Within mBEEF, ScPd2Ga (space group P63/mmc) is found to have a near-Fermi-level density of states (DOS, window half-width ≈ 0.2 eV) of 0.615 states/eV per atom.